| formula | case | functional | remark | anharmonic wavenumber ν̃_anh (Morse approximation) [1/cm] |
|---|---|---|---|---|
| β-Si₃N₄(0001) with 6.0 NH₂/nm² and 6.0 NH/nm² | band of the symmetric N-H stretch of weakly hydrogen-bonded NH2 bonded to Si (one mode per cell) at the reacting site after the step N-H* + SiMe3Cl → N-SiMe2Cl* + CH4, computational cell 1.5 nm² in area | r2SCAN+rVV10 | such values missed their lab check in r2SCAN+rVV10; the product may have lower forms; rough for a hydrogen-bonded group | 3331 |
| a-SiO₂ surface at a coverage of 4.1 OH/nm² | band of the O-H stretch of hydrogen-bonded OH bonded to Hf and Si (one mode per cell) at the reacting site before the step O-H* + O-HfCl3* → (O)2HfCl2* + HCl (earlier: HfCl4 binds at O-H and loses Cl as HCl), computational cell 1.5 nm² in area | r2SCAN+rVV10 | such values missed their lab check in r2SCAN+rVV10; one small patch, and a learned potential made the glass; rough for a hydrogen-bonded group | 3235 |
| hydroxyl-covered (0001) face of alpha-Al₂O₃ with 15.3 bridged OH groups/nm² | band of the O-H stretch of weakly hydrogen-bonded OH bonded to two Al (2 modes per cell) at the reacting site after the step O-H* + O-MoF5* → (O)2MoF4* + HF (earlier: MoF6 binds at O-H and loses F as HF), computational cell 1.4 nm² in area | r2SCAN+rVV10 | such values missed their lab check in r2SCAN+rVV10; the product may have lower forms; rough for a hydrogen-bonded group | 3607 |
| hydroxylated monoclinic HfO₂(1̄11) with terminal and bridging OH densities of 2.3 and 2.3 nm⁻² respectively | band of the O-H stretch of hydrogen-bonded OH bonded to two Hf (one mode per cell) at the reacting site before the step O-H* + O-HfCl3* → (O)2HfCl2* + HCl (earlier: HfCl4 binds at O-H and loses Cl as HCl), computational cell 1.3 nm² in area | r2SCAN+rVV10 | such values missed their lab check in r2SCAN+rVV10; rough for a hydrogen-bonded group | 2746 |